Calculated properties

Crystal & Space group & System & Functional & Remark & Result \\
\hline
ordered Mg$_{0.25}$Zn$_{0.75}$Se & P$\bar{4}$3m, no. 215 & K-for-Zn substitution, an ordered alloy & DFT (r2SCAN) & this charge state isn't settled & d$_{min}$(K–Se), q = 0 2.89 Å; Δr(K) from the lattice site, q = 0 0.45 Å; d$_{min}$(K–Se), q = -1 2.90 Å; Δr(K) from the lattice site, q = -1 0.37 Å \\
cristobalite-like germanium(IV) selenide & #122 & K$_\text{Ge}$ & r2SCAN+rVV10 & this charge state isn't settled & d$_{min}$(K–Se), q = +3 3.12 Å; Δr(K) from the lattice site, q = +3 2.25 Å; d$_{min}$(K–Se), q = +2 3.09 Å; Δr(K) from the lattice site, q = +2 2.28 Å; d$_{min}$(K–Se), q = +1 3.06 Å; Δr(K) from the lattice site, q = +1 2.57 Å \\